First-principles data

Formula	Symmetry	Case	Theory	Remark	Result
(111) facet of CaF₂	-	reaction CaH* + F* + SiH4(g) → CaH2* + SiH3F(g) at a top Ca atom (originally bonded to 7 F), 1.52 nm² cell	RPBE//r2SCAN+rVV10	not checked against measurements	reaction energy of the ligand's uptake 1.33 eV
gas-phase dissociative electron attachment e⁻ + SnHEt3 → SnEt3 + H⁻	-	-	CCSD(T)//ωB97X-D3(BJ)	not checked against measurements	reaction threshold energy from thermochemistry at 0 K 2.51 eV
a-InGaZnO₄ cooled at a rate of 3 × 10¹² K/s	-	O atom (bonded to 3 In and 1 Zn at 2.01 to 2.23 Å), defect-free, quenched sample 6	r2SCAN	such values missed their lab check; a learned potential made the glass	oxygen-17 quadrupolar coupling C_Q 2.52 MHz; η_Q 0.31
hexagonal silicon carbide (SiC)	P6₃mc, hexagonal	Cu_Si at the C core of the vacancy-type Frank partial, 4H polytype, Burgers vector 1/4[0001], line along ⟨11-20⟩, fault plane (0001), lowest core structure found, one defect per 12.3 Å of line	r2SCAN	this method missed its lab check in Si; the clean core has a lower form, which was corrected for; the core shifts or is rebuilt, so it depends on the defects' spacing	dislocation binding energy of the defect with charge -1, positive if attractive 2.88 eV; dislocation binding energy of the defect with charge +1, positive if attractive 4.09 eV; dislocation binding energy of the defect with charge 0, positive if attractive 2.89 eV
diffusion of tantalum in bulk iridium	-	-	RPBE	the same calculation in r2SCAN missed its lab check	total activation energy for diffusion 4.11 eV
diamond-cubic germanium	-	interstitial boron (Bᵢ), charge -1, no free-carrier scattering, 1e20 defects/cm³, 300 K, relaxation-time approximation	PBEsol (partly with r2SCAN force constants) + T-matrix and Boltzmann transport	the same calculation in r2SCAN missed its lab check on dopants that give free carriers; rough, as its electronic state depends on the k-points; the host's gap nearly or wholly closes in this functional; sensitive to a small gap between the defect's levels	50% accumulation frequency of the lattice thermal conductivity 0.81 THz; cutoff phonon mean free path for 50% accumulation of κ_lat 970 nm
Pt-doped Σ11 (113)[11̄0] symmetric tilt grain boundary in fcc Cu	-	substituting on the most open Cu site, one solute atom per 0.85 nm²	r2SCAN	this method missed its lab check	dopant or impurity segregation energy, bulk Cu substitutional site as zero (negative if trapped) -0.14 eV
zeta-niobium pentoxide	-	interstitial cobalt (Coᵢ)	r2SCAN	-	shortest Co–O bond length, q = +7 1.76 angstrom; shortest Co–O bond length, q = +5 1.74 angstrom; shortest Co–O bond length, q = +4 1.79 angstrom; shortest Co–O bond length, q = +3 1.87 angstrom; shortest Co–O bond length, q = +2 1.92 angstrom; shortest Co–O bond length, q = +1 1.96 angstrom
α-gallium nitride	-	arsenic–phosphorus defect pair (AsN–PN), charge 0, C1 symmetry, local vibrational mode: the 3rd highest of 3, mainly a stretch of Ga-P, in a phonon gap	r2SCAN	-	proportion of the vibrational mode's kinetic energy localised on the phosphorus of the defect 0.74; kinetic energy distribution (KED) fraction for one gallium atom 2.19 Å from the defect's phosphorus 0.15; kinetic energy distribution (KED) fraction for one gallium atom 2.18 Å from the defect's phosphorus 0.05; kinetic energy distribution (KED) fraction for one gallium atom 2.20 Å from the defect's phosphorus 0.03; polar angle θ of the displacement relative to c (defect P) 88 °
gas-phase dissociative ionization e⁻ + Sn(hmds)(OH) → Sn(hmds)⁺ + OH + 2 e⁻	-	hmds: bis(trimethylsilyl)amido	B2GP-PLYP-D3(BJ)//ωB97X-D3(BJ)	not checked against measurements	reaction threshold energy from thermochemistry at 0 K 9.66 eV
bixbyite scandium oxide	-	aluminum–hydrogen defect pair (Al(Sc)–Hᵢ), charge +1, C1 symmetry, local vibrational mode: the 2nd highest of 3, a bend or wag of H across its bond to O	RPBE at r2SCAN's lattice	-	harm. freq. 1059 1/cm
a 4-atom Mn cluster on bare WC(0001), ending in W	-	unreacted with the surface	RPBE	the same calculation in r2SCAN+rVV10 missed its lab check	heaped or upright minus flat-lying energy difference 0.92 eV
amorphous Si₃₀B₈O₇₂ (borosilicate glass, 4 B : 15 Si)	-	one HF molecule, at one cell's lowest site, centred 2.69 Å from the nearest atom of the undisturbed glass, closest contact H to O 1.75 Å	rev-vdW-DF2 on r2SCAN+rVV10 geometries	not checked against measurements; the glass is a bond-switching model	E(host + dissolved gas) − E(host) − E(free gas) -0.44 eV
c-[CH(O)CHCHCHCH]* + O* → c-[CCHCH(O)CHCH]* + OH* on Rh(100)	-	-	rev-vdW-DF2	this method missed its lab check	energy barrier measured from the isolated adsorbed reactants 1.43 eV
surface reaction Al(C₂H₅)₂* + NiCl₂* ⟶ Al(C₂H₅)₂Cl* + NiCl* on the Al-terminated Ni₂Al₃(101̄1) slab	-	-	rev-vdW-DF2	this method missed its lab check; the saddle is only one stage's, and another may be higher; DFT didn't follow the whole path	energy barrier measured from the isolated adsorbed reactants 0.56 eV
Rh in place of one Si atom 4.2 Å below the Si-terminated TaSi2(10-12) surface	-	-	rev-vdW-DF2	this method missed its lab check on pure metals	substitutional energy of Rh at the Si site (μ_Rh and μ_Si from the pure solids) 1.14 eV